First-principles data

Compound  Space group  System  Method  Remark  Computed VBM–CBM gap [eV]  expt.
LiEr2Ni2  P4/mbm  -  r²SCAN  4f levels left out  0.00  -
tetragonal LaB2C2  P4/mbm, no. 127  -  r²SCAN  -  0.00  -
monoclinic Rb2Si3B2O10  Cc, no. 9  -  r²SCAN  -  5.63  -
AgMg2InTe4  Pc  -  HSE06  -  1.93  -
Ca2Ge  Pnma  -  HSE06  -  0.74  -
calcite-type GaBO3  R-3c  start: r²SCAN  GW (G₀W₀@r²SCAN)  -  7.27  -
monoclinic Na2BeH4  P2_1/m, no. 11  -  HSE06  -  5.72  -
rhombohedral Li2Al3TaO8  R-3m, no. 166  -  TASK  -  5.27  -
tetragonal YNi2P2  P4/nmm, no. 129  -  GGA-PBEsol  -  0.00  -
monoclinic YBiO2Br2  P2_1/m, no. 11  -  HSE06  -  4.58  -
cubic YNiSb  F-43m, no. 216  -  HSE06  -  0.45  -
tetragonal HoAsO4  I4_1/amd, no. 141  -  HSE06  4f levels left out  6.27  -
cubic La3InCl3  Pm-3m, no. 221  -  r²SCAN+rVV10  -  0.00  -
cubic Li2PdBi  F-43m, no. 216  -  r²SCAN+rVV10  -  0.00  -
CsCl-type YTl  -  -  GGA-PBE  -  0.00  -
trigonal Nb3SCl7  P3m1, no. 156  -  HSE06  -  1.73  -
monoclinic TlBiO2  P2_1/m, no. 11  -  HSE06  -  2.67  -
hexagonal LaRhPb  P-62m, no. 189  -  r²SCAN  -  0.00  -
LiSi5BO12  P2  -  evGW0  -  8.75  -
rhombohedral CaMgSn2O6  R3, no. 146  -  DD-r²SCANH with spin-orbit coupling  -  5.29  -
TiRe4OsN2  P-6m2  -  r²SCAN  -  0.00  -
rhombohedral CsGeBr3  R3m  -  r²SCAN+rVV10  -  1.20  -
tetragonal Cs3NbF8  I-42m, no. 121  -  DD-r²SCANH with spin-orbit coupling  -  9.19  -
orthorhombic Ca2AgSi2  Cmcm, no. 63  -  r²SCAN  -  0.00  -
AgZn2InS4  I-4  -  HSE06  -  2.14  Ag0.5In0.5ZnS2 (alloy): optical gap 1.95 eV (solid solution of ZnS and AgInS2)
hexagonal CsLuO2  P6_3/mmc, no. 194  -  HSE06  -  4.02  -
half-Heusler MnIrSb  F-43m  -  r²SCAN  -  0.00  -
rhombohedral KHTe  R3m, no. 160  -  HSE06  -  3.47  -
hexagonal AcMgSi  P6_3/mmc, no. 194  -  r²SCAN  -  0.00  -
Ca2Zr5N8  C2/m  -  HSE06  -  0.25  -
monoclinic Ba3ZrTi2O9  Cm, no. 8  -  HSE06  -  3.69  -
Li2ZnCl4  Fd-3m  -  HSE06  -  5.82  -